First-principles data

DFT-r2SCAN predicts that Ni12AlBi3 [P4/mmm] has a bulk elastic modulus of 167 GPa.

DFT-r2SCAN predicts that InGa$_4$N$_2$As$_3$ [R3m, rhombohedral] has a lattice parameter a of 3.748 Å, a cell length c of 46.77 Å, a density of 5.659 g/cm^3 and an average nearest-neighbor distance of 2.221 Å.

rev-vdW-DF2 predicts that α-tungsten(VI) chloride (remark: doubtful) has a directionally averaged hole effective mass (harmonic mean) of 1.290 m₀.

PET-OMat-S (machine-learned potential) predicts that Ta5Cr4Mo [P4/mmm] has a bulk elastic modulus of 214 GPa.